Computed values

Crystal	System	Method	Remark	Bader atomic charge q(N) in the electronic ground state [e]	Bader atomic charge q(N) in the core-hole final state, hole charge counted [e]	Core-hole-induced increase in the adsorbate's Bader electron count (overestimates CT)	Range of initial-state N 1s core-level shifts among like atoms (max − min) [eV]
amorphous HfO₂ bearing 6.7 OH groups per square nanometer	N atom (in C6H18N3Zr; bonded to 2 C and Zr; one of 3 alike) of the adsorbed product of the step O-H* + Zr(NMe2)4 → O-Zr(NMe2)3* + HNMe2, coverage 0.84 × 10¹⁴ cm⁻²	r2SCAN on r2SCAN+rVV10 geometries	one small patch, and a learned potential made the glass; the product may have lower forms	-1.30	-1.22	0.15	0.14
NH₂/NH-terminated β-Si₃N₄(0001) with 6.0 NH₂ nm⁻² and 6.0 NH nm⁻²	N atom (in C6H18N3Zr; bonded to 2 C and Zr; one of 2 alike) of the adsorbed product of the step N-Zr(NEtMe)3* + NH3 → N-Zr(NH2)(NEtMe)2* + HNEtMe (earlier: Zr(NEtMe)4 binds at N-H and loses NEtMe as HNEtMe), coverage 0.67 × 10¹⁴ cm⁻²	r2SCAN on r2SCAN+rVV10 geometries	the product may have lower forms	-1.26	-1.19	0.16	0.27